First-principles data

Crystal	System	Theory	Remark	¹⁷O NMR quadrupolar coupling parameter C_Q [MHz]	EFG asymmetry parameter η
InGaZnO4 in the amorphous phase	O atom (bonded to 2 In and 1 Zn; 3.00 Å from the defect) at interstitial H (charge -1; as a hydroxyl; nearest metals Zn at 2.4 Å, Zn at 2.4 Å, Zn at 2.5 Å, In at 2.7 Å and Ga at 2.8 Å)	r²SCAN	such values missed their lab check; a learned potential made the glass; metals trap two of the electrons, and in HSE06 such forms are almost never as stable as charge +1; includes a lasting rearrangement of the glass	4.85	0.28